[r²SCAN] Nb₅Al₃B (P6₃/mcm, #193): Nb 4d PDOS at EF (states/eV/Nb atom) = 0.53, Al 3p PDOS at EF (states/eV/Al atom) = 0.20, B 2p PDOS at EF (states/eV/B atom) = 0.13
[r²SCAN] Sr₂ScIrO₆ (C2/m, #12): Sr 4d PDOS at EF (states/eV/Sr atom) = 0.044, Sc 3d PDOS at EF (states/eV/Sc atom) = 0.081, Ir 5d PDOS at EF (states/eV/Ir atom) = 1.56, O 2p PDOS at EF (states/eV/O atom) = 0.17
[r²SCAN] Zr₂ZnSb (P2₁/m, #11): Zr 4d PDOS at EF (states/eV/Zr atom) = 0.87, Zn 3d PDOS at EF (states/eV/Zn atom) = 0.022, Sb 5s PDOS at EF (states/eV/Sb atom) = 0.006, Sb 5p PDOS at EF (states/eV/Sb atom) = 0.053
[r2SCAN+rVV10] YbCd₂Sb₂ (P3̄m1, #164): Yb 5d PDOS at EF (states/eV/Yb atom) = 0.064, Yb 4f PDOS at EF (states/eV/Yb atom) = 0.51, Cd 4d PDOS at EF (states/eV/Cd atom) = 0.002, Sb 5s PDOS at EF (states/eV/Sb atom) = 0.003, Sb 5p PDOS at EF (states/eV/Sb atom) = 0.066
[r2SCAN+rVV10] AgSbTe2 (R-3m): Ag 4d PDOS at EF (states/eV/Ag atom) = 0.062, Sb 5s PDOS at EF (states/eV/Sb atom) = 0.084, Sb 5p PDOS at EF (states/eV/Sb atom) = 0.17, Te 5s PDOS at EF (states/eV/Te atom) = 0.010, Te 5p PDOS at EF (states/eV/Te atom) = 0.26
[r²SCAN] Ag₅S (Cmmm, #65): Ag 4d PDOS at EF (states/eV/Ag atom) = 0.027, S 3p PDOS at EF (states/eV/S atom) = 0.22
[r²SCAN] Nb4GaC2N (P-6m2): Nb 4d PDOS at EF (states/eV/Nb atom) = 0.66, Ga 4s PDOS at EF (states/eV/Ga atom) = 0.043, Ga 4p PDOS at EF (states/eV/Ga atom) = 0.30, C 2p PDOS at EF (states/eV/C atom) = 0.11, N 2p PDOS at EF (states/eV/N atom) = 0.15
[r2SCAN+rVV10] TlCuUTe4 (P21/m): Te 5p PDOS at EF (states/eV/Te atom) = 0.18